Relaxed structures from a DFT study of Al on C's site next to Sn on C's site in C (Fd-3m)

They can include metastable forms and reference structures, such as a clean host or a free molecule. Learned potentials proposed many of the starting structures, and made any amorphous part.

A periodic cell (AlC254Sn, charge +1), relaxed in DD-r2SCAN (17.3% exact exchange):
256
Lattice="-7.0916 7.0916 7.0916 7.0916 -7.0916 7.0916 7.0916 7.0916 -7.0916" pbc="T T T"
C 7.096 7.048 -7.04
C 6.205 6.181 -6.175
C 7.084 5.311 -5.302
C 5.317 7.087 -5.307
C 6.201 4.427 -4.424
C 4.433 6.206 -4.427
C 7.965 6.214 -4.426
C 6.201 7.979 -4.427
C 4.432 9.748 -4.427
C 7.083 3.547 -3.541
C 5.316 5.318 -3.542
C 3.549 7.096 -3.543
C 7.084 7.098 -3.544
C 3.551 10.631 -3.544
C 6.201 2.659 -2.659
C 4.432 4.43 -2.66
C 7.968 4.438 -2.658
C 2.667 6.214 -2.663
C 6.202 6.206 -2.66
C 4.432 7.98 -2.661
C 9.735 2.668 -2.65
C 7.083 1.777 -1.771
C 5.316 3.542 -1.776
C 8.851 3.553 -1.765
C 3.542 5.315 -1.777
C 7.087 5.319 -1.775
C 5.317 7.091 -1.777
C 3.544 8.864 -1.777
C 10.581 1.771 -1.699
C 2.675 0.879 -0.88
C 6.201 0.894 -0.891
C 0.903 2.63 -0.868
C 4.432 2.658 -0.888
C 7.968 2.66 -0.88
C 2.652 4.426 -0.892
C 6.203 4.422 -0.896
C 9.731 4.444 -0.875
C 4.432 6.198 -0.895
C 2.651 7.98 -0.895
C 0.896 13.279 -0.875
C 13.323 0.819 -0.813
C 9.711 0.886 -0.844
C 11.455 2.687 -0.813
C 3.552 0.003 0.001
C 7.084 0.016 -0.007
C 10.63 -0.007 0.02
C 1.792 1.768 0.021
C 5.316 1.776 0
C 8.839 1.774 0.026
C 12.407 1.771 0.025
C 3.542 3.541 -0.003
C 7.087 3.543 0.001
C 1.765 5.312 -0.006
C 5.32 5.299 -0.019
C 8.857 5.322 0.004
C 3.538 7.085 -0.013
C 1.752 8.867 -0.019
C 1.775 12.405 0.004
C 10.593 3.551 0.051
C 6.234 6.162 0.844
C 4.437 7.984 0.829
C 2.615 9.781 0.844
C 2.657 -0.878 0.886
C 6.205 -0.857 0.863
C 9.749 -0.888 0.895
C 0.891 0.879 0.904
C 4.433 0.891 0.888
C 7.965 0.892 0.896
C 11.519 0.883 0.901
C -0.89 2.657 0.895
C 2.667 2.655 0.896
C 6.202 2.658 0.888
C 9.725 2.66 0.916
C 0.879 4.426 0.882
C 4.432 4.423 0.88
C 7.979 4.422 0.888
C -0.892 6.214 0.896
C 2.656 6.203 0.885
C 0.876 7.98 0.88
C 0.875 11.526 0.888
C 7.096 -1.722 1.73
C 5.392 7.018 1.7
C 3.471 8.94 1.7
C 3.538 -1.753 1.767
C 10.644 -1.772 1.777
C 1.772 0.003 1.781
C 5.317 0.011 1.769
C 8.864 0.008 1.777
C -0.001 1.771 1.779
C 3.549 1.775 1.778
C 7.084 1.774 1.78
C 10.632 1.773 1.785
C -1.776 3.546 1.779
C 1.768 3.541 1.771
C 5.317 3.541 1.773
C 8.855 3.539 1.789
C -0.006 5.315 1.771
C 3.538 5.305 1.767
C 7.107 5.297 1.772
C -1.772 7.096 1.778
C 1.758 7.085 1.767
C -0.007 8.864 1.773
C -1.773 10.631 1.78
C 1.75 10.654 1.772
C 6.232 -2.586 2.592
C 9.767 -2.654 2.653
C 2.62 -2.618 2.66
C 4.427 -0.872 2.656
C 7.982 -0.87 2.653
C 2.659 0.891 2.662
C 6.201 0.891 2.661
C 9.75 0.888 2.665
C 0.883 2.658 2.661
C 4.432 2.657 2.662
C 7.971 2.657 2.668
C -0.889 4.43 2.661
C 2.651 4.423 2.661
C 6.21 4.42 2.659
C 9.759 4.42 2.665
C 4.437 6.147 2.666
C -2.656 6.206 2.662
C 0.876 6.198 2.662
C -0.89 7.98 2.662
C 2.6 7.984 2.666
C -2.656 9.748 2.661
C 0.873 9.757 2.659
Al 4.674 8.221 2.903
C 3.49 -3.472 3.545
C 8.884 -1.752 3.542
C 1.748 -1.748 3.548
C 5.315 -1.749 3.544
C 3.54 0.011 3.546
C 7.09 0.006 3.544
C -1.774 1.773 3.547
C 1.77 1.776 3.545
C 5.317 1.774 3.547
C 8.862 1.772 3.549
C -0.005 3.542 3.545
C 3.544 3.541 3.546
C -1.772 5.318 3.545
C 1.752 5.299 3.549
C -3.536 7.087 3.546
C -0.006 7.091 3.546
C -1.773 8.865 3.547
C -3.541 10.637 3.544
C 7.091 3.539 3.551
C 5.329 5.297 3.558
C 3.471 7.018 3.622
C 1.75 8.876 3.558
C 7.994 -2.642 4.404
C 2.634 -0.857 4.434
C 6.201 -0.878 4.43
C 0.88 0.894 4.43
C 4.432 0.891 4.43
C 7.975 0.887 4.432
C -0.889 2.659 4.43
C 2.658 2.658 4.431
C 6.203 2.657 4.432
C 9.75 2.657 4.432
C -2.653 4.427 4.43
C 0.875 4.422 4.432
C 4.43 4.42 4.439
C 7.982 4.424 4.433
C -4.405 6.181 4.434
C -0.889 6.206 4.431
C 6.213 6.19 4.442
C -2.656 7.979 4.43
C 0.873 7.977 4.439
C -4.425 9.748 4.43
C 4.363 -2.586 4.461
C 2.615 6.162 4.463
C 4.355 7.902 4.639
C 8.858 -3.558 5.307
C 7.078 -1.778 5.307
C 3.501 -1.722 5.325
C 1.764 0.016 5.313
C 5.315 0.006 5.319
C 8.86 -0.002 5.314
C 0 1.777 5.312
C 3.551 1.774 5.313
C 7.086 1.772 5.315
C -1.77 3.547 5.312
C 1.772 3.543 5.316
C 5.322 3.539 5.321
C 8.863 3.542 5.316
C -3.532 5.311 5.313
C -0.005 5.319 5.316
C 3.543 5.297 5.336
C 7.098 5.306 5.327
C -5.269 7.048 5.325
C -1.773 7.098 5.313
C 1.75 7.09 5.336
C -3.541 8.862 5.319
C 5.316 7.037 5.393
C 5.131 -3.413 5.452
C 6.175 -2.642 6.224
C 0.887 -0.885 6.196
C 4.423 -0.87 6.211
C 7.971 -0.892 6.2
C -0.881 0.886 6.193
C 2.667 0.892 6.194
C 6.203 0.887 6.204
C -2.661 2.666 6.193
C 0.89 2.66 6.197
C 4.439 2.657 6.201
C 7.967 2.659 6.196
C -4.433 4.434 6.196
C -0.888 4.438 6.197
C 2.659 4.422 6.208
C 6.204 4.424 6.211
C -2.655 6.214 6.194
C 0.875 6.206 6.208
C 4.431 6.167 6.248
C 7.078 -3.558 7.087
C 5.313 -1.752 7.113
C 0.016 -0.002 7.071
C 3.547 0.008 7.093
C 7.085 -0.002 7.089
C -1.762 1.785 7.071
C 1.796 1.774 7.068
C 5.32 1.772 7.091
C 3.56 3.539 7.084
C 7.087 3.542 7.092
C -3.549 3.563 7.071
C 0.006 3.553 7.08
C -1.773 5.344 7.068
C 1.775 5.322 7.087
C 5.318 5.295 7.117
C 0.927 0.886 7.941
C -2.661 4.474 7.941
C 4.423 -2.654 7.996
C 2.666 -0.888 7.978
C 4.435 0.888 7.979
C -0.879 2.668 7.964
C 2.687 2.66 7.955
C 6.202 2.657 7.979
C 0.896 4.444 7.961
C 4.436 4.42 7.988
C 0.072 1.771 8.811
C -1.776 3.619 8.811
C 1.822 3.551 8.822
C 3.547 -1.772 8.873
C 1.791 -0.007 8.859
C 3.555 1.773 8.861
C -0.681 0.811 9.676
C 2.672 0.883 9.748
C 0.958 2.687 9.684
C -2.736 2.866 9.676
C 0.927 -0.925 9.752
C 0.132 3.679 10.452
C 1.796 -1.797 10.639
C 0.072 -0.055 10.637
C 1.795 1.771 10.636
Sn -1.097 2.45 11.315
C 0.958 0.819 11.553
C 0.131 1.586 12.544

A periodic cell (AlC254Sn, net moment 1 μB), relaxed in DD-r2SCAN (17.3% exact exchange):
256
Lattice="-7.0916 7.0916 7.0916 7.0916 -7.0916 7.0916 7.0916 7.0916 -7.0916" pbc="T T T"
C 6.207 6.176 -6.177
C 7.091 5.304 -5.301
C 5.32 7.086 -5.311
C 6.203 4.424 -4.423
C 4.432 6.204 -4.429
C 7.962 6.216 -4.422
C 6.201 7.98 -4.429
C 7.084 3.544 -3.539
C 5.316 5.316 -3.544
C 3.551 7.097 -3.546
C 7.082 7.099 -3.545
C 2.661 2.66 -2.656
C 4.429 4.425 -2.664
C 2.667 6.213 -2.665
C 6.199 6.206 -2.66
C 4.434 7.978 -2.662
C 2.663 9.748 -2.66
C 9.681 2.692 -2.596
C 7.958 4.44 -2.649
C 3.549 1.77 -1.771
C 7.082 1.775 -1.77
C 5.315 3.54 -1.777
C 3.545 5.307 -1.786
C 7.08 5.321 -1.772
C 5.316 7.087 -1.78
C 3.547 8.861 -1.777
C 1.778 10.629 -1.769
C 10.581 1.77 -1.726
C 8.814 3.553 -1.728
C 2.676 0.878 -0.875
C 6.202 0.894 -0.892
C 9.718 0.89 -0.855
C 0.916 2.654 -0.855
C 4.431 2.658 -0.887
C 7.95 2.663 -0.862
C 2.656 4.426 -0.891
C 6.197 4.423 -0.891
C 4.428 6.18 -0.911
C 2.655 7.97 -0.899
C 6.206 7.976 -0.895
C 2.67 11.511 -0.879
C 0.899 13.27 -0.872
C 13.329 0.835 -0.802
C 3.555 -0.002 0.004
C 7.09 0.018 -0.009
C 10.628 -0.003 0.016
C 1.801 1.774 0.03
C 5.316 1.775 0
C 8.845 1.776 0.02
C 3.544 3.541 0
C 7.076 3.542 0.01
C 1.765 5.309 -0.006
C 5.316 5.298 -0.018
C 8.857 5.324 0.01
C 3.542 7.049 -0.043
C 1.755 8.86 -0.016
C 0.002 10.629 0.007
C 1.783 12.393 0.012
C 0.01 14.135 0.047
C 4.409 7.912 0.826
C 2.665 -0.891 0.894
C 6.214 -0.852 0.866
C 9.752 -0.883 0.894
C 0.896 0.878 0.905
C 4.435 0.892 0.888
C 7.972 0.897 0.894
C 11.525 0.884 0.892
C -0.885 2.66 0.89
C 2.672 2.656 0.901
C 6.197 2.66 0.892
C 9.749 2.661 0.891
C 0.88 4.426 0.885
C 4.43 4.425 0.882
C 7.976 4.424 0.888
C -0.893 6.213 0.895
C 2.648 6.185 0.877
C 6.204 6.173 0.857
C 0.872 7.97 0.884
C -0.888 9.748 0.892
C 2.646 9.723 0.875
C 0.892 11.511 0.898
C 3.419 8.68 1.648
C 7.133 -1.696 1.743
C 5.326 7.044 1.724
C 3.553 -1.769 1.782
C 10.639 -1.774 1.778
C 1.776 -0.002 1.784
C 5.32 0.016 1.768
C 8.876 0.02 1.776
C 0.001 1.77 1.777
C 3.552 1.775 1.78
C 7.087 1.777 1.778
C 10.641 1.776 1.775
C -1.775 3.544 1.775
C 1.771 3.541 1.773
C 5.314 3.54 1.773
C 8.867 3.542 1.775
C -0.015 5.307 1.774
C 3.539 5.307 1.768
C 7.094 5.298 1.763
C 1.728 7.048 1.771
C -1.775 7.097 1.779
C -0.005 8.861 1.775
C -1.775 10.63 1.781
C 1.776 10.627 1.788
C 6.27 -2.542 2.588
C 8.017 6.161 2.643
C 2.597 7.912 2.638
C 9.754 -2.655 2.661
C 2.626 -2.626 2.689
C 4.428 -0.862 2.657
C 8.001 -0.85 2.652
C 2.659 0.892 2.664
C 6.204 0.896 2.661
C 9.759 0.896 2.659
C -2.657 2.657 2.659
C 0.885 2.658 2.66
C 4.434 2.658 2.663
C 7.979 2.659 2.661
C -0.893 4.425 2.658
C 2.654 4.425 2.658
C 6.206 4.421 2.657
C 9.762 4.42 2.66
C -2.658 6.204 2.661
C 0.86 6.18 2.656
C 4.428 6.191 2.656
C -0.891 7.978 2.662
C -2.661 9.749 2.664
C 0.879 9.747 2.665
C 7.11 -3.425 3.51
C 5.308 -1.724 3.537
C 8.881 -1.749 3.544
C 3.539 0.016 3.549
C 7.095 0.016 3.544
C -1.774 1.773 3.545
C 1.771 1.775 3.545
C 5.319 1.777 3.548
C 8.867 1.776 3.546
C -3.539 3.539 3.546
C -0.005 3.54 3.544
C 3.545 3.54 3.543
C 7.093 3.54 3.547
C -1.773 5.316 3.545
C 1.753 5.298 3.545
C 5.311 5.298 3.54
C 8.888 5.293 3.545
C 7.155 7.012 3.496
C -3.54 7.086 3.548
C -0.009 7.087 3.545
C -1.776 8.864 3.547
C 1.753 8.863 3.55
C -3.546 10.636 3.545
C 1.74 -1.741 3.552
C 3.495 7.044 3.554
C 3.385 -3.383 3.726
C 6.079 -4.052 4.307
C 7.997 -2.62 4.426
C 2.637 -0.852 4.443
C 6.203 -0.865 4.432
C 0.879 0.894 4.431
C 4.432 0.896 4.433
C 7.978 0.892 4.431
C -0.887 2.657 4.429
C 2.663 2.66 4.426
C 6.204 2.657 4.433
C -2.652 4.424 4.431
C 0.88 4.423 4.426
C 4.428 4.421 4.435
C 7.986 4.419 4.434
C -4.406 6.176 4.436
C -0.889 6.206 4.428
C 2.628 6.173 4.433
C 6.202 6.154 4.431
C -2.658 7.98 4.43
C 0.876 7.976 4.435
C -0.892 9.749 4.433
C 4.36 -2.542 4.499
C 4.275 7.897 4.516
C 8.863 -3.545 5.314
C 5.281 -3.425 5.339
C 7.092 -1.751 5.321
C 1.762 0.018 5.319
C 5.315 0.016 5.324
C 8.863 0.003 5.313
C 0.001 1.775 5.31
C 3.549 1.777 5.316
C 7.088 1.775 5.317
C -1.767 3.544 5.313
C 1.781 3.542 5.305
C 5.319 3.54 5.322
C -3.53 5.304 5.32
C 0 5.321 5.309
C 3.534 5.298 5.323
C 7.1 5.298 5.329
C -5.273 7.043 5.33
C -1.774 7.099 5.31
C 1.76 7.088 5.323
C 3.515 -1.696 5.362
C 5.267 7.012 5.384
C 7.273 -5.465 5.501
C 4.431 -4.42 6.204
C 2.643 -2.642 6.224
C 6.198 -2.62 6.225
C 0.882 -0.883 6.203
C 7.976 -0.879 6.204
C 4.423 -0.85 6.23
C 2.665 0.897 6.201
C 6.202 0.892 6.207
C -2.655 2.656 6.199
C 0.909 2.663 6.179
C 4.432 2.659 6.208
C 7.971 2.653 6.2
C -0.877 4.44 6.187
C 2.659 4.424 6.204
C 6.205 4.419 6.215
C -2.651 6.216 6.191
C 0.882 6.208 6.203
C 4.414 6.161 6.246
C 0.043 3.553 7.043
C 5.325 -5.317 7.101
C 3.542 -3.538 7.099
C 7.085 -3.545 7.092
C 5.315 -1.749 7.109
C 0.002 -0.004 7.08
C 3.547 0.02 7.104
C 7.084 0.003 7.092
C -1.771 1.772 7.074
C 1.791 1.776 7.074
C 5.318 1.776 7.096
C -3.532 3.535 7.096
C 3.546 3.542 7.095
C 1.781 5.324 7.086
C 5.317 5.293 7.116
C -1.769 5.351 7.06
C 0.917 0.89 7.947
C -0.824 2.692 7.91
C -2.631 4.465 7.946
C 4.432 -2.655 7.983
C 2.665 -0.883 7.981
C 4.43 0.896 7.988
C 2.662 2.661 7.978
C 0.903 4.449 7.964
C 4.431 4.42 7.991
C -1.595 3.708 8.706
C 0.045 1.77 8.81
C 3.549 -1.774 8.867
C 1.788 -0.003 8.857
C 3.547 1.776 8.87
C 1.778 3.553 8.863
C -0.804 0.806 9.595
C 2.663 0.884 9.753
C 0.884 2.671 9.752
Sn -2.458 2.497 9.954
C 1.781 1.775 10.646
Al -1.071 1.284 11.341
C 0.969 0.835 11.557

A periodic cell (AlC254Sn, charge -1), relaxed in DD-r2SCAN (17.3% exact exchange):
256
Lattice="-7.0916 7.0916 7.0916 7.0916 -7.0916 7.0916 7.0916 7.0916 -7.0916" pbc="T T T"
C 7.089 5.298 -5.294
C 5.321 7.083 -5.31
C 6.202 4.42 -4.419
C 4.431 6.203 -4.428
C 7.958 6.219 -4.42
C 6.2 7.98 -4.429
C 7.083 3.543 -3.536
C 5.315 5.314 -3.542
C 3.55 7.095 -3.546
C 7.079 7.101 -3.544
C 2.657 2.657 -2.656
C 6.2 2.657 -2.658
C 4.427 4.425 -2.663
C 2.664 6.211 -2.665
C 6.197 6.207 -2.659
C 4.433 7.978 -2.662
C 2.664 9.747 -2.66
C 9.682 2.695 -2.599
C 7.956 4.442 -2.647
C 7.083 1.777 -1.771
C 5.314 3.541 -1.775
C 3.542 5.306 -1.785
C 7.079 5.323 -1.77
C 5.315 7.087 -1.778
C 3.547 8.861 -1.776
C 1.779 10.628 -1.77
C 10.593 1.77 -1.731
C 8.814 3.553 -1.728
C 2.68 0.874 -0.875
C 6.203 0.897 -0.895
C 9.724 0.892 -0.859
C 0.911 2.634 -0.861
C 4.43 2.658 -0.887
C 7.951 2.665 -0.862
C 2.65 4.422 -0.894
C 6.197 4.425 -0.889
C 4.426 6.181 -0.909
C 2.656 7.97 -0.898
C 2.672 11.508 -0.88
C 0.904 13.26 -0.867
C 13.353 0.812 -0.79
C 3.557 -0.001 0.003
C 7.092 0.023 -0.015
C 10.633 -0.003 0.014
C 1.804 1.775 0.032
C 5.316 1.777 -0.002
C 8.848 1.778 0.017
C 3.543 3.541 0
C 7.076 3.543 0.01
C 1.764 5.308 -0.007
C 5.316 5.301 -0.014
C 8.856 5.325 0.012
C 3.544 7.05 -0.039
C 1.757 8.86 -0.014
C 0.002 10.628 0.008
C 1.785 12.388 0.013
C 0.009 14.117 0.062
C 4.413 7.916 0.834
C 2.665 -0.889 0.893
C 9.754 -0.882 0.891
C 6.215 -0.843 0.857
C 0.897 0.874 0.908
C 4.436 0.894 0.887
C 7.975 0.899 0.891
C 11.53 0.883 0.888
C -0.884 2.657 0.885
C 2.676 2.654 0.904
C 6.198 2.661 0.892
C 9.751 2.661 0.889
C 0.878 4.422 0.879
C 4.429 4.426 0.883
C 7.975 4.426 0.889
C -0.894 6.211 0.892
C 2.649 6.185 0.877
C 6.204 6.177 0.864
C 0.874 7.97 0.885
C -0.888 9.747 0.893
C 2.649 9.724 0.878
C 0.892 11.508 0.901
C -0.882 13.256 0.924
C 7.133 -1.684 1.729
C 5.33 7.051 1.739
C 3.426 8.685 1.654
C 3.551 -1.763 1.779
C 10.638 -1.775 1.778
C 1.775 -0.001 1.785
C 5.321 0.021 1.765
C 8.877 0.021 1.774
C 0.001 1.769 1.777
C 3.554 1.777 1.782
C 7.088 1.778 1.777
C 10.644 1.775 1.773
C 1.772 3.541 1.772
C 5.315 3.541 1.774
C 8.868 3.542 1.774
C -0.013 5.306 1.77
C 3.541 5.309 1.77
C 7.096 5.299 1.767
C -1.774 7.095 1.778
C 1.733 7.05 1.773
C -0.005 8.861 1.776
C -1.776 10.629 1.783
C 1.774 10.629 1.789
C 6.272 -2.527 2.567
C 8.001 -0.848 2.648
C 8.016 6.162 2.65
C 2.606 7.916 2.641
C 9.751 -2.655 2.661
C 2.617 -2.617 2.689
C 4.426 -0.856 2.655
C 2.659 0.894 2.664
C 6.205 0.898 2.659
C 9.761 0.896 2.657
C -2.655 2.657 2.657
C 0.885 2.658 2.658
C 4.436 2.659 2.664
C 7.98 2.659 2.661
C -0.892 4.425 2.655
C 2.655 4.426 2.658
C 6.206 4.421 2.658
C 9.763 4.418 2.659
C -2.656 6.203 2.66
C 0.863 6.181 2.655
C 4.431 6.193 2.66
C -0.89 7.978 2.662
C -2.663 9.748 2.665
C 0.88 9.747 2.666
C 7.088 -3.415 3.494
C 8.875 -1.751 3.543
C 5.302 -1.717 3.531
C 3.536 0.021 3.549
C 7.095 0.017 3.542
C -1.774 1.772 3.544
C 1.77 1.777 3.545
C 5.32 1.778 3.548
C 8.869 1.775 3.546
C -3.537 3.537 3.544
C -0.004 3.541 3.542
C 3.546 3.541 3.544
C 7.095 3.539 3.548
C -1.771 5.314 3.543
C 1.757 5.301 3.544
C 5.315 5.299 3.543
C 8.89 5.29 3.546
C 7.15 7.012 3.506
C -3.539 7.083 3.549
C -0.007 7.087 3.543
C -1.776 8.864 3.546
C 1.733 -1.733 3.552
C 3.51 7.051 3.559
C 1.757 8.865 3.55
C 3.365 -3.365 3.723
C 6.006 -3.997 4.235
C 7.985 -2.626 4.421
C 6.2 -0.864 4.428
C 2.629 -0.843 4.444
C 0.876 0.897 4.432
C 4.431 0.898 4.434
C 7.979 0.892 4.43
C -0.886 2.657 4.428
C 2.663 2.661 4.426
C 6.206 2.657 4.434
C -2.647 4.42 4.431
C 0.883 4.425 4.425
C 4.43 4.421 4.435
C 7.988 4.417 4.434
C -4.396 6.164 4.438
C -0.887 6.207 4.426
C 2.636 6.177 4.432
C 6.205 6.157 4.434
C -2.658 7.98 4.429
C 0.879 7.977 4.434
C 4.339 -2.527 4.5
C 4.305 7.896 4.521
C 8.852 -3.553 5.311
C 5.266 -3.415 5.317
C 7.087 -1.754 5.316
C 1.757 0.023 5.32
C 5.314 0.017 5.323
C 8.863 0.001 5.313
C 0 1.777 5.311
C 3.548 1.778 5.317
C 7.089 1.774 5.317
C -1.764 3.543 5.312
C 1.782 3.543 5.305
C 5.319 3.539 5.323
C -3.523 5.298 5.318
C 0.002 5.323 5.307
C 3.538 5.299 5.324
C 7.102 5.295 5.33
C -5.258 7.025 5.329
C -1.773 7.101 5.307
C 1.765 7.09 5.321
C -3.543 8.86 5.321
C 3.501 -1.684 5.361
C 5.277 7.012 5.378
C 7.314 -5.542 5.542
C 4.435 -4.419 6.199
C 2.641 -2.639 6.224
C 6.192 -2.626 6.213
C 0.88 -0.881 6.205
C 7.974 -0.882 6.202
C 4.419 -0.848 6.229
C -0.886 0.885 6.199
C 2.663 0.899 6.203
C 6.202 0.892 6.207
C -2.654 2.655 6.2
C 0.909 2.665 6.179
C 4.432 2.659 6.209
C 7.973 2.652 6.201
C -0.876 4.442 6.184
C 2.661 4.426 6.203
C 6.206 4.417 6.216
C -2.648 6.219 6.186
C 0.885 6.211 6.2
C 4.421 6.162 6.244
C 0.044 3.553 7.042
C 5.335 -5.323 7.095
C 7.083 -3.553 7.08
C 3.544 -3.539 7.096
C 5.314 -1.751 7.103
C 0.001 -0.001 7.085
C 3.546 0.021 7.106
C 7.085 0.001 7.091
C -1.77 1.773 7.077
C 1.789 1.778 7.077
C 5.317 1.775 7.097
C -3.531 3.537 7.094
C 3.546 3.542 7.096
C 1.783 5.325 7.084
C 5.318 5.29 7.119
C -1.768 5.359 7.053
C -0.827 2.695 7.911
C -2.631 4.475 7.937
C 4.433 -2.655 7.98
C 2.663 -0.882 7.983
C 0.913 0.892 7.953
C 4.429 0.896 7.989
C 2.661 2.661 7.98
C 4.431 4.418 7.991
C 0.904 4.452 7.961
C -1.597 3.726 8.685
C 0.041 1.77 8.821
C 5.318 -3.549 8.863
C 3.55 -1.775 8.866
C 1.785 -0.003 8.861
C 3.544 1.775 8.873
C 1.776 3.553 8.864
C -0.799 0.804 9.626
C 2.66 0.883 9.758
C 0.879 2.672 9.755
Sn -2.459 2.53 9.953
C 3.543 3.543 10.638
C 1.775 1.768 10.655
Al -1.027 1.377 11.384
C 0.981 0.812 11.582
